Simulation summary

CuLaPdZn (R3m), substitutional In impurity at the Zn site, 1 in 8 by r2SCAN => substitutional energy 0.0 eV
MgScNiCu (F-43m), Cd substituting for Sc, 1 in 8 by MACE-MPA-0 (machine-learned potential) => substitutional energy 1.1 eV
MgHfPd2 (Fm-3m), Mn substituting for Hf, 1 in 8 by r2SCAN+rVV10 => substitutional energy 0.6 eV
CoTaTe2 (P2_1/c), substitutional Se impurity at the Te site (5-fold site), 1 in 16 by r2SCAN+D3(BJ) => substitutional energy -0.5 eV
Nb3O10Ta (P1), substitutional S impurity at the O site (site 2 of 10), 1 in 20 by r2SCAN+D3(BJ) => substitutional energy 3.7 eV
Co2FeW (P4/mmm), substitutional Cu impurity at the Fe site, 1 in 8 by HSE06 => substitutional energy 0.0 eV
ZrNi2Si2 (I4/mmm), As substituting for Ni, 1 in 10 by HSE06 => substitutional energy 2.6 eV
Ag2In2STe3 (C2), substitutional P impurity at the S site, 1 in 4 by r2SCAN => substitutional energy 1.5 eV